Pd_2 on unpassivated Si(100) p(2×2) (buckled-dimer reconstruction), lowest-energy geometry found, no chemical reaction with the support by PBEsol (remark: the same calculation in r2SCAN+rVV10 missed its lab check; an atom lies within the surface) -> energy per atom relative to the bulk metal -0.14 eV, binding energy per atom against free atoms (positive if bound) 4.58 eV